Formula; Symmetry; System; Method; Remark; Highest phonon wavenumber at q = 0 (without LO–TO splitting) [cm^-1]
Cu2ZnGeTe4; I-42m; +0.75% uniaxial strain along [100]; DFT-PBEsol; without LO-TO splitting; 220